Calculated properties

Q: What does r2SCAN give for LiBeN (space group P21/c)?
A: The E_form is -1.0 eV per atom.